DFT results

crystal  symmetry  system  method  average nearest-neighbour interatomic distance [Å]  slab thickness between the outermost nuclei [Å]  separation of the closest pair of atoms [Å]
LaYO3(10-10)  R32, no. 155  thickness t = 3.5 Å  r2SCAN  2.173  3.242  2.095
ZrVSi2(100)  Pmn2_1, no. 31  thickness t = 7.3 Å  LDA  2.444  5.727  2.345